Task: estimate the rev-vdW-DF2 result for CH2CHC on η2-CuAl(001), Al/Cu termination, axes chosen so that b < c < a.
Answer: shortest bond from adsorbate C to surface Al 1.92 Å, shortest bond from adsorbate C to surface Cu 2.06 Å, longest C-C bond length within the adsorbate 1.51 Å and longest C-H bond length within the adsorbate 1.11 Å

Q: What does rev-vdW-DF2 give for cyclo[C(CH)CCCHCH] adsorbed on Al-terminated Ni2Al3(10-11)?
A: The shortest bond from adsorbate C to surface Al is 1.96 Å, the longest C-H bond length within the adsorbate is 1.10 Å and the longest C-C bond length within the adsorbate is 1.49 Å.